DFT results

Task: estimate the r2SCAN+rVV10 result for Cs4P2Se9 (space group C2/c, No. 15).
Answer: volume 34.6 A^3/atom

Task: estimate the r2SCAN result for Y5Pd4Ag (space group P4/mmm, No. 123).
Answer: N_4d(EF) of Y in states/(eV·Y atom) 0.71, N_4d(EF) of Pd in states/(eV·Pd atom) 0.19 and N_4d(EF) of Ag in states/(eV·Ag atom) 0.063